Calculated properties

Formula & Space group & Case & Method & Remark & Theoretical VBM–CBM gap [eV] \\
\hline
calcium tin lead selenide Ca$_3$Sn$_2$PbSe$_6$ & C2/m, monoclinic & - & r²SCAN+SOC & - & 0.15 \\
GaBNAs & P$\bar{6}$m2, hexagonal & under an applied pressure of 0.5 GPa & r²SCAN+D3(BJ) & doubtful: two programs disagree under rev-vdW-DF2 & 0.24 \\
YMnCoGe2 & F222 & - & DFT-HSE06 & doubtful: the cell isn't fully relaxed & 0.00 \\
barium lead hafnium oxide BaPbHf$_2$O$_6$ & Cm, monoclinic & - & vdW-DF3-opt1 & - & 2.94 \\